{"compound": "LiPb2GaBr6", "space_group": "R3", "method": "r2SCAN+rVV10", "m_n* parallel to the (001) plane [m_e]": 1.1, "effective mass of electrons along the crystallographic c axis [m_e]": 0.93}